DFT results

With MACE-MPA-0 (machine-learned potential), we obtain for trigonal Ti2MoN3 [P-3m1] an isotropic shear modulus μ (Hill approximation) of 103.4 GPa, a Young's modulus (Voigt–Reuss–Hill average) of 273.2 GPa, an elastic stiffness coefficient c11 of 414.7 GPa, an elastic stiffness coefficient c12 of 184.4 GPa, an elastic stiffness coefficient c13 of 211.5 GPa and an elastic stiffness coefficient c33 of 279.6 GPa.